Compound; Symmetry; System; Method; Result
TiPdP; Pnma; (001) surface, 7.3 Å film; DFT-PBEsol; "average nearest-neighbour interatomic distance 2.435 Å; z_max − z_min of the slab's atomic positions 5.783 Å; minimum distance between any two atoms 2.386 Å"
Ga8Te3Se5; Cm; sheet, 1 layer; r2SCAN+D3(BJ); "average nearest-neighbour interatomic distance 2.481 Å; thickness t measured between outermost atomic centres 4.950 Å; a 3.888 Å; length of lattice vector b 13.40 Å"
Ca2Pd4InSn; -; film with its surfaces parallel to the (10-10) planes, ca. 8 Å thick, outermost calcium exchanged for europium; DFT-PBEsol; "average nearest-neighbour interatomic distance 2.723 Å; thickness t measured between outermost atomic centres 6.370 Å; nearest-neighbor distance between a substituted site and the rest of the film 2.921 Å"
V5W4Ru; -; (101) film, about 9 Å thick ({510} on the underlying cubic axes), with Ta for the outermost V; DFT-PBEsol; "average nearest-neighbour interatomic distance 2.558 Å; thickness t measured between outermost atomic centres 8.319 Å; nearest-neighbor distance between a substituted site and the rest of the film 2.526 Å"
HfTa2Ge2; P4/mbm; (100) surface, 13.9 Å film; DFT (r2SCAN); "average nearest-neighbour interatomic distance 2.647 Å; z_max − z_min of the slab's atomic positions 12.48 Å; minimum distance between any two atoms 2.577 Å"
Y2RhSi2; -; (100) film, about 13 Å thick (on the ordered crystal's own axes), with La for the outermost Y; DFT-PBEsol; "average nearest-neighbour interatomic distance 2.660 Å; thickness t measured between outermost atomic centres 12.26 Å; nearest-neighbor distance between a substituted site and the rest of the film 3.018 Å"
CaMg2AsSb; P3m1; (11-20) surface, 13.5 Å film; hybrid DFT (HSE06); "average nearest-neighbour interatomic distance 2.760 Å; z_max − z_min of the slab's atomic positions 11.90 Å; minimum distance between any two atoms 2.608 Å"
Zr3NiCu2Al3(10-10) surface; P-62m, No. 189; film thickness 11.2 Å; DFT (r2SCAN); "average nearest-neighbour interatomic distance 2.521 Å; z_max − z_min of the slab's atomic positions 9.863 Å; minimum distance between any two atoms 2.467 Å"
Sr3Au2Ge2(001) surface; C2/m, No. 12; film thickness 14.5 Å; DFT (r2SCAN); "average nearest-neighbour interatomic distance 2.831 Å; z_max − z_min of the slab's atomic positions 12.77 Å; minimum distance between any two atoms 2.476 Å"
Ta8Nb5(100) surface; P-1, No. 2; film thickness 5.2 Å; DFT (r2SCAN); "average nearest-neighbour interatomic distance 2.679 Å; z_max − z_min of the slab's atomic positions 4.348 Å; minimum distance between any two atoms 2.591 Å"
KNaEuNbO5; P4/nmm; (100) surface, 5.6 Å film; DFT-PBEsol; "average nearest-neighbour interatomic distance 2.076 Å; z_max − z_min of the slab's atomic positions 4.617 Å; minimum distance between any two atoms 1.833 Å"
A-gadolinium oxide(11-20) surface; -; film thickness 3.7 Å; DFT-PBEsol; "average nearest-neighbour interatomic distance 2.132 Å; z_max − z_min of the slab's atomic positions 2.020 Å; minimum distance between any two atoms 2.107 Å"